When the reaction Ge2H6 → Ge2H5* + H* (with the H going to the surface's O) on amorphous HfO2 with 6.7 OH per nm² (1.19 nm² cell, gas at 10 Pa) is calculated with transition-state theory on optB88-vdW//r2SCAN+rVV10 (remark: r2SCAN+rVV10 missed its lab check on sticking probabilities; one patch of a glass that a learned potential made; other bonds change too; with estimated vibrations), the base-10 logarithm of the unimolecular rate constant from the adsorbed state in s⁻¹ at 250 °C is 4.6.